DFT results

[DFT (PBEsol)] Y3AgAu2Cu3In3 (Imm2): bulk modulus K = 99 GPa
[PET-OMat-S (machine-learned potential)] SrMg2Zn2Ga2 (R-3m): average volume per atom = 22 Å3/atom
[hybrid DFT (HSE06)] Zr4N2AsSb (P-6m2): heat of formation = -1.4 eV per atom
[DFT-LDA] ZnTl2Se4 (I-42m): modulus of rigidity (Hill average) = 16.99 GPa, VRH-averaged elastic modulus E = 43.96 GPa, second-order elastic constant C11 = 47.78 GPa, second-order elastic constant C12 = 27.72 GPa, second-order elastic constant C13 = 29.62 GPa, second-order elastic constant C33 = 50.47 GPa
[PET-OMat-S (machine-learned potential)] NaBC (P63/mmc), (0001) in-plane biaxial strain of +3%: average volume per atom = 10 Å3/atom
[LMBJ] Sr2PbSnO (P4/mmm): computed band gap E_g = 0.0 eV
[r2SCAN0] HgZnO2 (R3m): computed minimum vertical band gap = 0.855 eV
[DFT-LDA] TiFeCoSi (F-43m) (remark: doubtful: the smearing may have much effect on the result): spin polarisation near the Fermi level = 59.03 %, maximum atom-resolved spin moment = 0.533 μB